Computed values

| formula | system | theory | remark | log10 of the equilibrium fractional coverage by the intact molecule, ignoring reactions (250 °C) |
|---|---|---|---|---|
| bare Cu(111) | isopropoxodimethylaluminium adsorbed on a full inhibitor layer of butanethiol (bound by BuSH → C4H9S* + ½ H2; 6.1 per nm²), 1.48 nm² cell, gas at 10 Pa | transition-state theory on optB88-vdW//r2SCAN+rVV10 | not checked against measurements; with estimated vibrations | -9.2 |